DFT results

tantalum heminitride (space group P-31m, trigonal), Al impurity, element-rich limits at μ_i = μ_i(pure element) or where a vacancy formation energy reaches zero, other compounds neglected by RPBE on r²SCAN geometries (remark: the same calculation in r2SCAN missed its lab check) -> activation energy for Ta-vacancy-mediated diffusion at equilibrium under Ta-rich conditions, referenced to the most stable site 5.42 eV, equilibrium activation energy for diffusion by the Ta vacancy mechanism, relative to its most stable site (N-rich limit) 4.25 eV
tantalum(III) nitride (space group P-6m2, hexagonal), Ti impurity, element-rich limits at μ_i = μ_i(pure element) or where a vacancy formation energy reaches zero, other compounds neglected by PBEsol on r²SCAN geometries (remark: the same calculation in r2SCAN missed its lab check; this route is in doubt) -> activation energy for Ta-vacancy-mediated diffusion at equilibrium under Ta-rich conditions, referenced to the most stable site 7.24 eV, equilibrium activation energy for diffusion by the Ta vacancy mechanism, relative to its most stable site (N-rich limit) 4.57 eV
tantalum disilicide (space group P6222, hexagonal), Mn impurity, element-rich limits at μ_i = μ_i(pure element) or where a vacancy formation energy reaches zero, other compounds neglected by optB86b-vdW on r²SCAN geometries (remark: the same calculation in r2SCAN missed its lab check; this route is in doubt) -> activation energy for Ta-vacancy-mediated diffusion at equilibrium under Ta-rich conditions, referenced to the most stable site 9.26 eV, equilibrium activation energy for diffusion by the Ta vacancy mechanism, relative to its most stable site (Si-rich limit) 7.06 eV
Ta4N3 (space group I4/mmm), dissolved Ru, an ordered alloy, rich limits set by the pure elements or spontaneous vacancies, ignoring other compounds by r2SCAN meta-GGA (remark: this method missed its lab check) -> activation energy for Ta-vacancy-mediated diffusion at equilibrium under Ta-rich conditions, referenced to the most stable site 3.86 eV, equilibrium activation energy for diffusion by the Ta vacancy mechanism, relative to its most stable site (N-rich limit) 3.58 eV
Ta2C (space group P-3m1), dissolved Cu, rich limits set by the pure elements or spontaneous vacancies, ignoring other compounds by PBEsol on r²SCAN geometries (remark: the same calculation in r2SCAN missed its lab check) -> activation energy for Ta-vacancy-mediated diffusion at equilibrium under Ta-rich conditions, referenced to the most stable site 7.86 eV, equilibrium activation energy for diffusion by the Ta vacancy mechanism, relative to its most stable site (C-rich limit) 6.86 eV